First-principles data

formula, symmetry, system, functional, remark, result
rhombohedral LiSbTi2S6, R3, "neutral missing titanium atom (site 1 of 2), cell size N_atoms = 30", DFT-PBE, "doubtful: the moment doesn't fit the electron count, so bands are partly filled on this k-mesh", net spin moment of the cell 0.918 μB; largest spin moment on one atom 0.107 μB
PbAl2SnO6, R3, "P substituting for O (site 1 of 2), 8.33% P", DFT-PBEsol, -, net spin moment of the cell 1 μB; largest spin moment on one atom 0.235 μB
graphite (carbon), P6_3/mmc, "neutral monovacancy (site 1 of 2), cell size N_atoms = 48", r²SCAN+rVV10, "doubtful: the moment doesn't fit the electron count, so bands are partly filled on this k-mesh", net spin moment of the cell 0.521 μB; largest spin moment on one atom 0.103 μB
LuInAsCl, -, "neutral missing chlorine atom in a sheet, cell size N_atoms = 36", WC, -, net spin moment of the cell 1 μB; largest spin moment on one atom 0.230 μB
rhombohedral Li3BiS3, R3c, "lead replacing bismuth, 25% Pb doping", DFT (r2SCAN), -, net spin moment of the cell 1 μB; largest spin moment on one atom 0.179 μB
orthorhombic ordered Ga0.5Al0.5Sb0.25P0.25As0.5, Fmm2, "neutral missing phosphorus atom, cell size N_atoms = 32", DFT (LDA), doubtful, net spin moment of the cell 0.404 μB; largest spin moment on one atom 0.108 μB
trigonal dicalcium nitride hydride, P-3m1, "silicon replacing nitrogen, sublattice concentration 1/9", DFT-PBE, -, net spin moment of the cell 1 μB; largest spin moment on one atom 0.282 μB
rhombohedral ordered Ga0.5Al0.5P, R3m, "neutral gallium antisite on the phosphorus site (next to 3 Al and 1 Ga), cell size N_atoms = 28", DFT (LDA), "doubtful: the moment doesn't fit the electron count, so bands are partly filled on this k-mesh", net spin moment of the cell 1.536 μB; largest spin moment on one atom 0.419 μB
hexagonal ordered W0.25Mo0.75S1.5Se0.5, P-6m2, "neutral missing molybdenum atom (site 2 of 2), cell size N_atoms = 36", DFT-PBE, "doubtful: the moment doesn't fit the electron count, so bands are partly filled on this k-mesh", net spin moment of the cell 0.915 μB; largest spin moment on one atom 0.171 μB
monoclinic ordered Ge0.25Si0.75O2, C2, "antimony replacing silicon (site 1 of 2), sublattice concentration 1/12", DFT-PBE, -, net spin moment of the cell 1 μB; largest spin moment on one atom 0.218 μB
rhombohedral Na2HCl, R-3m, "selenium replacing chlorine, -0.8% biaxial strain in the (0001) plane (cubic {111}), 1 in 7 substituted", DFT-PBEsol, -, net spin moment of the cell 0.999 μB; largest spin moment on one atom 0.453 μB
monoclinic NbVO5, Cc, "nitrogen replacing oxygen (site 5 of 5), 10% N doping", DFT (LDA), -, net spin moment of the cell 1 μB; largest spin moment on one atom 0.255 μB
orthorhombic ordered Ge0.5Si0.5O2, C222_1, "neutral missing silicon atom, cell size N_atoms = 24", DFT-PBEsol, -, net spin moment of the cell 4 μB; largest spin moment on one atom 0.805 μB
fluorite strontium difluoride, Fm-3m, "neutral missing strontium atom, cell size N_atoms = 24", RPBE, -, net spin moment of the cell 2 μB; largest spin moment on one atom 0.193 μB
ordered SnSe1.5S0.5, -, "gallium replacing tin (next to 6 Se) in a sheet, sublattice concentration 1/12", DFT (r2SCAN), doubtful, net spin moment of the cell 0.975 μB
PbF2, R-3m, "O substituting for F, under -3% of biaxial strain in the (111) plane, 1 in 16", DFT-PBEsol, -, net spin moment of the cell 1 μB; largest spin moment on one atom 0.382 μB
monoclinic Mg3Cd2ZnSe6, Cm, "phosphorus replacing selenium (site 5 of 6), 16.7% P doping", DFT-PBEsol, doubtful, net spin moment of the cell 0.153 μB; largest spin moment on one atom 0.052 μB
rhombohedral ordered Mg0.5Cd0.5SnO3, R3, "nitrogen replacing oxygen (4-fold site), 8.33% N doping", DFT-PBEsol, -, net spin moment of the cell 0.998 μB
trigonal ordered Hf0.5Zr0.5Se2, P-3m1, "chlorine replacing selenium (site 4 of 4), sublattice concentration 1/24", hybrid DFT (HSE06), doubtful, net spin moment of the cell 0.500 μB; largest spin moment on one atom 0.125 μB
orthorhombic ordered Cd0.5Zn0.5S, Cmc2_1, "antimony replacing cadmium, doped with 12.5% antimony, biaxially strained by -2% in the ordered crystal's own (10-10) plane", DFT (LDA), doubtful, net spin moment of the cell 0.365 μB; largest spin moment on one atom 0.183 μB
monoclinic ordered KMgSb0.5As0.5, C2/c, "selenium replacing arsenic, sublattice concentration 1/4", HSEsol, doubtful, net spin moment of the cell 0.000 μB; largest spin moment on one atom 0.000 μB
triclinic CuMnO2, P-1, "silver replacing copper, sublattice concentration 1/8", DFT (r2SCAN), -, net spin moment of the cell 0.000 μB; largest spin moment on one atom 3.669 μB
trigonal CdMn3Se4, P3m1, "bismuth replacing selenium (site 4 of 4), 6.25% Bi doping, +2.4% biaxial strain in the (0001) plane", DFT-PBE, -, net spin moment of the cell 59 μB; largest spin moment on one atom 4.389 μB
rhombohedral GaAlO3, R3, "germanium replacing gallium (6-fold site), sublattice concentration 1/8", DFT-PBE, -, net spin moment of the cell 0.925 μB; largest spin moment on one atom 0.307 μB